First-principles data

1. bare Si(001)-2×1, band of the Ge-H stretch of GeH bonded to B, Ge and two Si (one mode per cell) at the reacting site after the step BH3(g) → BH2* + H* (at the two atoms of one dimer (bare Ge and bare Ge)), slab model with a cell area of 2.4 nm²: DFT-PBEsol (remark: the product may have lower forms) mean length of the bonds involved in the stretch 1.560 Å
2. amorphous SiO2 with 4.1 OH per nm², band of the Si-O stretch of OH bonded to Si (mixed with the motion of the slab's own bonds; 3 modes per cell) at the reacting site before the step O-H* + Si(nPr)(OMe)3 → O-Si(nPr)(OMe)2* + MeOH, 1.5 nm² cell: rev-vdW-DF2 (remark: one small patch, and a learned potential made the glass) mean length of the bonds involved in the stretch 1.641 Å
3. (0001) face of beta-Si3N4 carrying 6.0 NH2 sites and 6.0 NH sites per nm², band of the C-H stretch of CH3 bonded to O (mixed with the antisymmetric C-H stretch of CH3 bonded to O; one mode per cell) at the reacting site after the step N-H* + Hf(OMe)4 → N-Hf(OMe)3* + MeOH, slab model with a cell area of 1.5 nm²: r²SCAN+rVV10 (remark: the product may have lower forms) mean length of the bonds involved in the stretch 1.100 Å, k_∥ (Cartesian, interatomic, along the bond) 27.4 eV/Å², weight of the assigned motion in the band 62 %